DFT results

orthorhombic SrCuO2 (001) surface, thickness t = 6.0 Å by DFT (PBE) → N(E) within ~0.2 eV of E_F 0.724 states/eV per atom
TiW7 (010) surface in Cmmm, thickness t = 11.2 Å by DFT (PBEsol) → surface formation energy 3.4 J/m²